Calculated properties

Q: What does r²SCAN give for an O atom (bonded to 2 Ga and 1 Zn; 3.51 Å from the defect) at interstitial H (charge +1; as a hydroxyl; nearest metals Ga at 2.4 Å, Ga at 2.6 Å, Zn at 2.6 Å, Ga at 2.6 Å and Zn at 3.2 Å) in a-Ga-Zn-O (cation ratio Ga:Zn = 2:1) (remark: such values missed their lab check; a learned potential made the glass)?
A: The quadrupole coupling C_Q of ¹⁷O is 3.38 MHz and the field-gradient asymmetry η is 0.10.

Q: What does a mean-field microkinetic model on rev-vdW-DF2 (worse than guessing on published processes) give for AB-type thermal ALD of Cu on Cu(111) (A = [CuI]3, B = CH3CH(CH3)OH) (doses: 10 Pa for 2 s then 100 Pa for 10 s, with 5 s purges) (remark: this model missed its lab check; growth may be false or begin too cold, as the functionals may put it too far downhill; no growth of Cu)?
A: The net Cu growth per cycle (200 °C) is 0.00 atoms/nm² and the net Cu growth per cycle (300 °C) is 0.14 atoms/nm².